First-principles data

[MACE-MPA-0 (machine-learned potential)] (11-20)-oriented rhombohedral BaMgPdAl surface [#160], 11.2 Å film: γ_surf = 0.63 J/m^2
[DFT-HSE06] (010)-oriented orthorhombic Cu₂SnTe₃ surface [#44], 12.9 Å film (remark: doubtful: it includes the strain energy of another functional's geometry): γ_surf = 0.23 J/m^2
[PET-MAD-S 1.6 (machine-learned potential)] (010)-oriented orthorhombic YSc₂CuAl₃Ge₂ surface [#38], 17.7 Å film: γ_surf = 1.30 J/m^2
[HISS+SOC] (11-20)-oriented rhombohedral lithium niobite surface [#160], 8.7 Å film (remark: doubtful: it includes the strain energy of another functional's geometry): γ_surf = 2.45 J/m^2
[PET-MAD-S 1.6 (machine-learned potential)] (010)-oriented orthorhombic MgY₃Pd₂CuAl₂ surface [#38], 12.3 Å film: γ_surf = 1.53 J/m^2
[DFT-HSE06] Rb2PdCl3I [Amm2], (110) surface, 4.1 Å film: γ_surf = 0.11 J/m^2
[DFT (LDA)] (001)-oriented cubic zirconium dodecaboride surface [#225], 11.0 Å film (remark: doubtful: it includes the strain energy of another functional's geometry): γ_surf = 4.05 J/m^2
[r2SCAN+SOC] PbNbF6 [Fm-3m], (001) surface, 8.8 Å film: γ_surf = 0.10 J/m^2